Computed values

| Compound | System | Theory | Remark | Result |
|---|---|---|---|---|
| hydroxylated wurtzite ZnO(0001), with 5.6 bridging OH per nm² | surface O atom (bonded to H and 2 Zn; accepting an H bond from O; 0.2 Å above the adsorbate-free surface's top heavy atom) beside reacted ZnEt2 (split into C2H5Zn (on O) and C2H5 (on Zn)), coverage 0.92 per nm² | r²SCAN ΔSCF on r²SCAN+rVV10 geometries | its lab check passed, but had no case like this; the slab has an unscreened polarization field; other products may be lower | ΔBE_final(O 1s) vs. substrate peak 1.02 eV |
| SiO₂ with an underlying Si₃N₄ layer | O atom (bonded to 3 Si at 1.78 to 1.92 Å; 4.4 Å from the defect's centre; 1.7 Å into the amorphous SiO2 from the interface) at an O vacancy (charge +2; 5.2 Å into the amorphous SiO2 from the interface) in a stack | PBEsol ΔSCF on HSE06 geometries | atoms' shifts narrowly missed their lab check; one small model of the interface | core-hole screening contribution to the O 1s shift with respect to the same atom in the absence of the defect -0.42 eV |
| a-Al₂O₃/a-InGaZnO₄ stack | O atom (bonded to 4 Al at 1.85 to 1.98 Å; 4.0 Å from the defect's centre; 1.1 Å into the amorphous Al2O3 from the interface) at an O vacancy (charge +2; 5.1 Å into the amorphous Al2O3 from the interface) in a stack | PBEsol ΔSCF on HSE06 geometries | atoms' shifts narrowly missed their lab check; one small model of the interface; includes a wider rearrangement of the stack | total minus initial-state O 1s BE shift, both measured from the mean line inside the amorphous Al₂O₃ with the defect absent -0.04 eV |
| a-Al₂O₃/a-SiO₂ stack | O atom (bonded to 3 Al at 1.76 to 1.81 Å; 3.2 Å from the defect's centre; 0.3 Å into the amorphous Al2O3 from the interface) at interstitial H (charge +1; 1.5 Å into the amorphous SiO2 from the interface) in a stack | PBEsol ΔSCF on HSE06 geometries | atoms' shifts narrowly missed their lab check; one small model of the interface; includes a wider rearrangement of the stack | total minus initial-state O 1s BE shift, both measured from the mean line inside the amorphous Al₂O₃ with the defect absent 0.27 eV |
| HfO₂/SiO₂/Si(001) | O atom (bonded to 3 Hf at 1.97 to 2.08 Å; 3.0 Å from the defect's centre; 0.6 Å into the amorphous HfO2 from the SiO2/HfO2 interface nearest the channel's upper face) at an O vacancy (charge +2; 1.6 Å into the amorphous HfO2 from the SiO2/HfO2 interface nearest the channel's upper face) in a stack | PBEsol ΔSCF on HSE06 geometries | atoms' shifts narrowly missed their lab check; one small model of the interface; includes a wider rearrangement of the stack; atoms move off their sites; the defect has rebonded away from its first site; a final state kept from drawing electrons into an empty level; without the defect, a final state kept from drawing electrons into an empty level | core-hole screening contribution to the O 1s shift with respect to the same atom in the absence of the defect 0.13 eV |